[GGA-PBEsol] Li3CuCl4 (R3m): electron band mass = 0.43 mₑ
[r2SCAN+rVV10] BSiAsN4 (R3) (remark: doubtful: it includes the strain energy of another functional's geometry): E_f = -0.59 eV per atom